Simulation summary

amorphous In-Ga-Zn-O (In:Ga:Zn = 3:2:1), In atom (bonded to 6 O; 3.62 Å from the defect) at an O vacancy holding one H (charge -1; as H on metal; the missing O was bonded to 2 In, 1 Ga and 1 Zn; nearest metals Ga at 1.9 Å, Zn at 2.1 Å, In at 2.2 Å, In at 2.4 Å and In at 3.6 Å); LAK on r2SCAN geometries (remark: such values missed their lab check, which had only other elements; a learned potential made the glass; it may ionize in a larger cell; metals trap two of the electrons, and in HSE06 such forms are almost never as stable as charge +1); nuclear quadrupole interaction constant C_Q(¹¹⁵In): 262 MHz
amorphous In-Ga oxide (In:Ga = 2:1), In atom (bonded to 5 O; 3.68 Å from the defect) at an O vacancy (charge +2; the missing O was bonded to 4 In; nearest metals In at 2.2 Å, In at 2.3 Å, In at 2.3 Å, In at 2.5 Å and In at 3.6 Å); r2SCAN (remark: such values missed their lab check, which had only other elements; a learned potential made the glass; the sign means little, as η is near 1); nuclear quadrupole interaction constant C_Q(¹¹⁵In): -237 MHz; electric field gradient asymmetry parameter: 0.94
amorphous In-Ga-Zn oxide (In:Ga:Zn = 10:1:1), In atom (bonded to 6 O at 2.10 to 2.44 Å), defect-free, quenched sample 7; HSE06 on r2SCAN geometries (remark: such values missed their lab check, which had only other elements; a learned potential made the glass; the sign means little, as η is near 1); nuclear quadrupole interaction constant C_Q(¹¹⁵In): 146 MHz
glassy In2O3, In atom (bonded to 5 O at 2.06 to 2.25 Å), defect-free, quenched sample 5; r2SCAN (remark: such values missed their lab check, which had only other elements; a learned potential made the glass); nuclear quadrupole interaction constant C_Q(¹¹⁵In): 245 MHz; electric field gradient asymmetry parameter: 0.46
amorphous In-Zn oxide (In:Zn = 5:1), In atom (bonded to 6 O; 3.89 Å from the defect) at an O vacancy holding one H (charge +1; as H on metal; the missing O was bonded to 3 In; nearest metals In at 1.9 Å, In at 2.0 Å, In at 2.1 Å, In at 3.6 Å and In at 3.7 Å); r2SCAN (remark: such values missed their lab check, which had only other elements; a learned potential made the glass); nuclear quadrupole interaction constant C_Q(¹¹⁵In): 171 MHz; electric field gradient asymmetry parameter: 0.84
amorphous In-Ga-Zn oxide (In:Ga:Zn = 3:1:1), In atom (bonded to 5 O at 2.10 to 2.26 Å), defect-free, quenched sample 8; HSE06 on r2SCAN geometries (remark: such values missed their lab check, which had only other elements; a learned potential made the glass); nuclear quadrupole interaction constant C_Q(¹¹⁵In): -174 MHz
amorphous In-Ga-Zn-O (In:Ga:Zn = 2:1:2), In atom (bonded to 5 O; 2.91 Å from the defect) at an O vacancy (charge 0; the missing O was bonded to 1 In, 1 Ga and 1 Zn; nearest metals Ga at 1.7 Å, Zn at 1.8 Å, Zn at 2.6 Å, In at 2.9 Å and Ga at 3.7 Å); HSE06 on r2SCAN geometries (remark: such values missed their lab check, which had only other elements; a learned potential made the glass); nuclear quadrupole interaction constant C_Q(¹¹⁵In): 223 MHz
amorphous In-Ga-Zn oxide (In:Ga:Zn = 2:3:1), In atom (bonded to 5 O; 2.66 Å from the defect) at interstitial H (charge +1; as a hydroxyl; nearest metals Ga at 2.5 Å, In at 2.7 Å, In at 2.9 Å, Zn at 3.1 Å and Ga at 3.1 Å); r2SCAN (remark: such values missed their lab check, which had only other elements; a learned potential made the glass; the sign means little, as η is near 1); nuclear quadrupole interaction constant C_Q(¹¹⁵In): -172 MHz; electric field gradient asymmetry parameter: 0.91
amorphous In-Ga-Zn-O (In:Ga:Zn = 4:1:1), In atom (bonded to 5 O; 3.64 Å from the defect) at an O vacancy (charge 0; the missing O was bonded to 4 In; nearest metals In at 1.8 Å, In at 2.0 Å, In at 2.4 Å, In at 2.7 Å and In at 3.6 Å); LAK on r2SCAN geometries (remark: such values missed their lab check, which had only other elements; a learned potential made the glass; it may ionize in a larger cell); nuclear quadrupole interaction constant C_Q(¹¹⁵In): 190 MHz
amorphous In-Ga-Zn-O (In:Ga:Zn = 1:4:1), In atom (bonded to 6 O; 2.67 Å from the defect) at interstitial H (charge +1; as a hydroxyl; nearest metals Ga at 2.3 Å, Ga at 2.6 Å, In at 2.7 Å, Zn at 3.0 Å and Ga at 3.2 Å); LAK on r2SCAN geometries (remark: such values missed their lab check, which had only other elements; a learned potential made the glass); nuclear quadrupole interaction constant C_Q(¹¹⁵In): 155 MHz
In-Ga-O in the amorphous phase (In:Ga at. ratio 3:1), In atom (bonded to 6 O at 2.11 to 2.31 Å), defect-free, quenched sample 8; HSE06 on r2SCAN geometries (remark: such values missed their lab check, which had only other elements; a learned potential made the glass); nuclear quadrupole interaction constant C_Q(¹¹⁵In): 132 MHz
a-InGaZnO4 (cooling rate 3 K/ps), In atom (bonded to 5 O at 2.05 to 2.37 Å), defect-free, quenched sample 6; HSE06 on r2SCAN geometries (remark: such values missed their lab check, which had only other elements; a learned potential made the glass); nuclear quadrupole interaction constant C_Q(¹¹⁵In): -273 MHz
amorphous In-Zn oxide (In:Zn = 2:1), In atom (bonded to 5 O; 2.63 Å from the defect) at two interstitial H from a split H2 (charge 0; as one H on metal and a hydroxyl; the metals nearest to either H are Zn at 1.7 Å, In at 2.1 Å, In at 2.6 Å, In at 2.8 Å and In at 2.9 Å); r2SCAN (remark: such values missed their lab check, which had only other elements; a learned potential made the glass); nuclear quadrupole interaction constant C_Q(¹¹⁵In): -317 MHz; electric field gradient asymmetry parameter: 0.24
In-Ga-O in the amorphous phase (In:Ga at. ratio 1:1), In atom (bonded to 6 O at 2.09 to 2.51 Å), defect-free, quenched sample 8; HSE06 on r2SCAN geometries (remark: such values missed their lab check, which had only other elements; a learned potential made the glass; the sign means little, as η is near 1); nuclear quadrupole interaction constant C_Q(¹¹⁵In): 197 MHz
amorphous In-Ga-Zn oxide (In:Ga:Zn = 2:1:1), In atom (bonded to 5 O and 1 H; to 6 O without the defect; 2.26 Å from the defect) at an O vacancy with one H 2.1 Å away (charge -1; as H on metal; the missing O was bonded to 2 Ga and 1 Zn; the metals nearest to the vacant site are Ga at 1.6 Å, Zn at 1.9 Å, Ga at 1.9 Å, Ga at 2.7 Å and Zn at 3.4 Å); HSE06 on r2SCAN geometries (remark: such values missed their lab check, which had only other elements; a learned potential made the glass; it may ionize in a larger cell; metals trap two of the electrons, and in HSE06 such forms are almost never as stable as charge +1); nuclear quadrupole interaction constant C_Q(¹¹⁵In): 252 MHz
In-Ga-O in the amorphous phase (In:Ga at. ratio 1:5), In atom (bonded to 5 O; 3.29 Å from the defect) at interstitial H (charge -1; as H on metal; nearest metals Ga at 1.7 Å, Ga at 1.8 Å, Ga at 2.7 Å, Ga at 3.2 Å and Ga at 3.2 Å); HSE06 on r2SCAN geometries (remark: such values missed their lab check, which had only other elements; a learned potential made the glass; usually not the lowest form at this charge); nuclear quadrupole interaction constant C_Q(¹¹⁵In): -183 MHz
amorphous In-Ga-Zn-O (In:Ga:Zn = 2:1:3), In atom (bonded to 6 O; 3.78 Å from the defect) at an O vacancy (charge +2; the missing O was bonded to 2 In and 2 Zn; nearest metals Zn at 2.1 Å, In at 2.3 Å, In at 2.3 Å, Zn at 2.4 Å and Zn at 3.5 Å); HSE06 on r2SCAN geometries (remark: such values missed their lab check, which had only other elements; a learned potential made the glass); nuclear quadrupole interaction constant C_Q(¹¹⁵In): 378 MHz
In-Zn-O in the amorphous phase (In:Zn at. ratio 1:1), In atom (bonded to 5 O at 2.08 to 2.23 Å), defect-free, quenched sample 5; r2SCAN (remark: such values missed their lab check, which had only other elements; a learned potential made the glass; the sign means little, as η is near 1); nuclear quadrupole interaction constant C_Q(¹¹⁵In): 93 MHz; electric field gradient asymmetry parameter: 0.96